Simulation summary

formula & symmetry & case & method & remark & result \\
\hline
rhodium aluminide & Pm$\bar{3}$m & F trapped at a vacancy of Al & r2SCAN+rVV10 on rescaled r2SCAN geometries & not checked against measurements & log10 of the vacancy concentration per host atom required to trap 50% of the F at 100 °C -22.9; log10 of the vacancy concentration per host atom required to trap 50% of the F at 400 °C -13.1; log10 of the vacancy concentration per host atom required to trap 50% of the F at 800 °C -8.6 \\
the gas-phase dissociative electron attachment e⁻ + RuCl2(NH2) → RuCl2 + NH2⁻ & - & - & r2SCAN-D4//ωB97X-D3(BJ) & not checked against measurements & 0 K thermochemical limit for the reaction 1.75 eV \\
atomic I on the Si-terminated WSi$_2$(112) surface (tetragonal phase) & - & - & rev-vdW-DF2 & - & shortest I–Si bond length between adsorbate and surface 2.51 Å \\
hydroxyl-covered β-Ga$_2$O$_3$(010) surface bearing 5.8 terminal and 5.8 bridging OH groups nm⁻² & - & reaction O-H* + (O)2GaEt* → (O)3Ga* + C2H6 (later ligand exchange; following O-H* + GaEt3 → O-GaEt2* + C2H6 and then O-H* + O-GaEt2* → (O)2GaEt* + C2H6; the grafted Ga is bonded to two O and two OH of the surface), 1.37 nm² cell & transition-state theory on HSE06-D3(BJ)//r2SCAN+rVV10 & r2SCAN+rVV10 missed its lab check on barriers & log10 k (k in s⁻¹) at 100 °C -6.9; log10 k (k in s⁻¹) at 200 °C -2.7; log10 k (k in s⁻¹) at 300 °C 0.0; log10 k (k in s⁻¹) at 400 °C 1.9 \\
isolated slab with 3 metal-atom layers built from bulk ferroelectric Pca21 ZrO$_2$ in the (111) orientation & - & polar axis c, with 4 H2O taken up on each face per 46 Å² cell & LDA on r2SCAN+rVV10 geometries & not checked against measurements; includes the effect of the field from its faces' net charge & slab energy in excess of the bulk crystal and free H$_2$O at 0 K, divided by the total area of both surfaces -0.659 J/m2; formation energy relative to monoclinic P21/c bulk and gas-phase H$_2$O at 0 K -273.6 meV per cation \\
Si & Fd-3m & interstitial O at the perfect 60° dislocation, Burgers vector 1/2⟨110⟩, line along ⟨110⟩, glide plane (111), core structure: glide set, with a 5/7 ring and its core atoms paired along the line, one defect per 15.4 Å of line & DFT-r2SCAN & - & O nearest-neighbour distance at the dislocation core (q = 0) 1.65 Å; net atomic charge of O at the dislocation core from Löwdin population analysis, charge state 0 -0.79 e; core-centre distance of the minimum-energy site, charge 0 3.1 Å; excess Voronoi volume of its most stable site in the clean dislocation core, for charge state 0 7.3 % \\
alpha-TeO2 & P41212 & Cu on Te's site & DFT-r2SCAN & this charge state isn't settled & r$_{min}$(Cu–O), charge state q = -3 1.89 Å; Cu dopant offset from the lattice site at q = -3 0.82 Å \\
reaction Rh(Cp)* + O* → Rh* + cyclo[CH(O)CHCHCHCH]* on Rh(111) & - & - & harmonic transition-state theory on optB88-vdW//rev-vdW-DF2 & the same calculation in rev-vdW-DF2 missed its lab check on barriers; the saddle is only one stage's, and another may be higher; DFT didn't follow the whole path & log10 of the forward reaction rate per site in s⁻¹ at unit coverages and 200 °C -11.0; log10 of the forward reaction rate per site in s⁻¹ at unit coverages and 300 °C -7.0; log10 of the forward reaction rate per site in s⁻¹ at unit coverages and 400 °C -4.2; log10 of the site-normalized backward rate constant in s⁻¹ at unit coverages, 300 °C 3.9 \\
Zn$_{11}$Ir$_2$ & I$\bar{4}$3m & - & r2SCAN+rVV10//rev-vdW-DF2 & not checked against measurements & ΔH$_f$ -0.22 eV per atom \\
β-Si3N4(0001) with 6.0 F and 6.0 NH per nm² & - & etch step (*N)2(*NH)SiF + CHF3(g) → (*N)2SiF2···*NH(CHF2) (CHF3 adding across the Si-N back bond (to *NH)), 1.50 nm² cell & r2SCAN+rVV10 & - & Si-F distance at the transition state (a bond that the reaction forms) 1.70 Å; N-C distance at the transition state (a bond that the reaction forms) 2.21 Å; fluorine–carbon separation in the transition state for the bond that breaks 2.51 Å \\
reaction Al(N(CH$_3$)$_2$)* → Al* + N(CH$_3$)$_2$* on Al/Ir-terminated IrAl(110) & - & - & RPBE//rev-vdW-DF2 & this method puts whole depositions too far uphill & ΔE$_r$ (each adsorbed species calculated separately) 1.48 eV \\
alpha-cristobalite SiO$_2$ (101) surface carrying 4.9 × 10¹⁴ single silanols/cm² & - & loss peak (mostly the O-H stretch of weakly hydrogen-bonded OH bonded to Si) in the infrared difference spectrum (after less before, reacting groups only, field normal to the surface, 20 cm-1 line width) of the step O-H* + Mo(NtBu)2(NMe2)2 → O-Mo(NtBu)2(NMe2)* + HNMe2, 1.6 nm² cell & r2SCAN+rVV10 & not checked against measurements; the product may have lower forms & decrease in IR intensity per cell (single-line equivalent, matched by peak height) 35 km/mol \\